According to PBEsol, silver chromium disulfide in C2/m, no. 12 (biaxially strained by +2.4% in the (001) plane) has a distance from S to its farthest first-shell neighbor of 2.385 angstrom and an ε⊥ (normal to the (001) plane) of -2.622 %. At the PBE level, TiSO5 in Pnma (+1.6% biaxial strain in the (100) plane) shows a distance from S to its farthest first-shell neighbor of 1.496 angstrom and an ε⊥ (normal to the (100) plane) of -1.073 %. According to r2SCAN+rVV10, manganese phosphorus trisulfide in C2/m, no. 12 (under uniaxial strain of +2.25% in the [010] direction) has a distance from S to its farthest first-shell neighbor of 2.031 angstrom and a mean strain normal to the load axis of -0.463 %. At the PBE level, Pb4SSeTe2 in Pmm2 shows a distance from S to its farthest first-shell neighbor of 3.200 angstrom. According to PBE, FeTaS4 in Cmmm (+0.5% biaxial strain in the (001) plane) has a distance from S to its farthest first-shell neighbor of 2.492 angstrom and an ε⊥ (normal to the (001) plane) of -0.259 %. According to PBE+D3(BJ), HfZrSn2S8 in Pm (-2% biaxial strain in the (001) plane) has a distance from S to its farthest first-shell neighbor of 2.654 angstrom and an ε⊥ (normal to the (001) plane) of 1.973 %. According to PBEsol, ordered Hg₀.₅Zn₀.₅S in P2, no. 3 (under uniaxial strain of +2.4% in the [001] direction) has a distance from S to its farthest first-shell neighbor of 2.613 angstrom and a mean strain normal to the load axis of -0.909 %. At the PBEsol level, LiCrS₂ in C2/m, no. 12 (biaxially strained by +1.6% in the (001) plane) shows a distance from S to its farthest first-shell neighbor of 2.586 angstrom and an ε⊥ (normal to the (001) plane) of -0.944 %. At the PBE level, PbHfS3 in Pnma shows a distance from S to its farthest first-shell neighbor of 2.731 angstrom. According to r2SCAN, Pb8S7Se in P2/m (+0.75% biaxial strain in the (001) plane) has a distance from S to its farthest first-shell neighbor of 3.017 angstrom and an ε⊥ (normal to the (001) plane) of -0.794 %. According to r2SCAN+D3(BJ), aluminum thiophosphate in I222, no. 23 (biaxially strained by +2.4% in the (001) plane) has a distance from S to its farthest first-shell neighbor of 2.266 angstrom and an ε⊥ (normal to the (001) plane) of -2.938 %. According to LDA, Ce₂SnS₅ in Pbam, no. 55 (biaxially strained by +0.5% in the (100) plane) has a distance from S to its farthest first-shell neighbor of 2.767 angstrom and an ε⊥ (normal to the (100) plane) of -0.398 %. According to PBEsol, WSnS₄ in Imma, no. 74 has a distance from S to its farthest first-shell neighbor of 2.636 angstrom. According to PBE, CdZn₅S₆ in Cm, no. 8 (biaxially strained by +0.8% in the (100) plane) has a distance from S to its farthest first-shell neighbor of 2.549 angstrom and an ε⊥ (normal to the (100) plane) of -0.655 %. According to rev-vdW-DF2, Sr₂Pb₂O₃S in Fmm2, no. 42 (biaxially strained by -0.8% in the (001) plane) has a distance from S to its farthest first-shell neighbor of 2.871 angstrom and an ε⊥ (normal to the (001) plane) of 1.347 %. At the PBEsol level, Mn2SnS4 in Cmmm (-2.4% biaxial strain in the (001) plane) shows a distance from S to its farthest first-shell neighbor of 2.560 angstrom and an ε⊥ (normal to the (001) plane) of 1.373 %. According to r2SCAN+D3(BJ), TaMo₂ReS₈ in Pmm2, no. 25 (biaxially strained by -1.5% in the (010) plane) has a distance from S to its farthest first-shell neighbor of 2.427 angstrom and an ε⊥ (normal to the (010) plane) of 0.220 %. According to PBE+D3(BJ), In₆TeSe₂S₃ in Cm, no. 8 (under uniaxial strain of -3.6% in the [100] direction) has a distance from S to its farthest first-shell neighbor of 2.570 angstrom and a mean strain normal to the load axis of 1.071 %. According to PBEsol, manganese disulfide in Pnma, no. 62 (biaxially strained by +0.8% in the (001) plane) has a distance from S to its farthest first-shell neighbor of 2.316 angstrom and an ε⊥ (normal to the (001) plane) of -0.747 %. At the PBE+D3(BJ) level, ordered PtS₀.₅Se₁.₅ in Cm, no. 8 (biaxially strained by +0.8% in the (100) plane) shows a distance from S to its farthest first-shell neighbor of 2.443 angstrom and an ε⊥ (normal to the (100) plane) of -1.119 %. According to PBE, copper disulfide in Pnnm, no. 58 (under uniaxial strain of +1.5% in the [100] direction) has a distance from S to its farthest first-shell neighbor of 2.036 angstrom and a mean strain normal to the load axis of -0.527 %. According to PBE+D3(BJ), HfSSe in P2/m, no. 10 (under uniaxial strain of -0.5% in the [001] direction) has a distance from S to its farthest first-shell neighbor of 2.544 angstrom and a mean strain normal to the load axis of 0.085 %. According to PBE+D3(BJ), W3MoS8 in Imm2 (-1.6% biaxial strain in the (010) plane) has a distance from S to its farthest first-shell neighbor of 2.398 angstrom and an ε⊥ (normal to the (010) plane) of 0.536 %. According to PBE+D3(BJ), In₃TeSeS in Cm, no. 8 (biaxially strained by -1% in the (100) plane) has a distance from S to its farthest first-shell neighbor of 2.579 angstrom and an ε⊥ (normal to the (100) plane) of 0.539 %. According to r2SCAN, Zn₃SSe₂ in Cmc2₁, no. 36 (biaxially strained by -4.5% in the (100) plane) has a distance from S to its farthest first-shell neighbor of 2.320 angstrom and an ε⊥ (normal to the (100) plane) of 4.498 %. At the r2SCAN level, ordered GeS₀.₅Te₀.₅ in Cm, no. 8 (at 6 GPa) shows a distance from S to its farthest first-shell neighbor of 2.531 angstrom and a volume change of -12.90 %. At the PBE level, Pb₆SSe₅ in C2/m, no. 12 (at 4 GPa) shows a distance from S to its farthest first-shell neighbor of 2.968 angstrom and a volume change of -6.894 %. At the r2SCAN level, CsFeS₂ in Immm, no. 71 (under uniaxial strain of +0.5% in the [010] direction) shows a distance from S to its farthest first-shell neighbor of 2.239 angstrom and a mean strain normal to the load axis of -0.066 %. According to r2SCAN, GeSb2S2Te2 in Cm (at 1.5 GPa) has a distance from S to its farthest first-shell neighbor of 3.069 angstrom and a volume change of -6.615 %. According to r2SCAN, WTiS4 in Imma (at 20 GPa) has a distance from S to its farthest first-shell neighbor of 2.362 angstrom and a volume change of -17.88 %. According to PBE+D3(BJ), ordered Mo₀.₂₅W₀.₇₅S₁.₅Se₀.₅ in Cm, no. 8 (under uniaxial strain of -1.6% in the [001] direction) has a distance from S to its farthest first-shell neighbor of 2.414 angstrom and a mean strain normal to the load axis of 0.278 %.